Computed values

Au5Sn in R32 was studied in r2SCAN+SOC, where its formation energy equals 0.00 eV/atom. Experimentally, it has a formation enthalpy of -34.8 kJ/mol (ζ′, hcp).
PbPt2SiTi2 in P-4m2 was studied in DFT (r2SCAN), where its calculated band gap equals 0.93 eV.